DFT results

Calculations on a single gas-phase pair of neutral Ar and Mn atoms (minimum-energy electronic state among those found) with scalar-relativistic r²SCAN yield an energy spacing of the two most stable electronic configurations identified at an interatomic distance of 1.3 Å of 0.30 eV, an energy spacing of the two most stable electronic configurations identified at an interatomic distance of 1.4 Å of 0.16 eV, an energy spacing of the two most stable electronic configurations identified at an interatomic distance of 1.5 Å of 0.03 eV, an energy spacing of the two most stable electronic configurations identified at an interatomic distance of 1.6 Å of 0.40 eV, an energy spacing of the two most stable electronic configurations identified at an interatomic distance of 1.8 Å of 0.89 eV and an energy spacing of the two most stable electronic configurations identified at an interatomic distance of 2 Å of 0.89 eV. With scalar-relativistic r²SCAN, we obtain for an isolated pair of neutral Rb and Sb atoms (lowest electronic state found) an energy spacing of the two most stable electronic configurations identified at an interatomic distance of 0.35 Å of 0.85 eV, an energy spacing of the two most stable electronic configurations identified at an interatomic distance of 0.4 Å of 0.60 eV, an energy spacing of the two most stable electronic configurations identified at an interatomic distance of 0.5 Å of 0.67 eV, an energy spacing of the two most stable electronic configurations identified at an interatomic distance of 0.7 Å of 0.17 eV, an energy spacing of the two most stable electronic configurations identified at an interatomic distance of 0.8 Å of 0.87 eV and an energy spacing of the two most stable electronic configurations identified at an interatomic distance of 2.2 Å of 0.61 eV.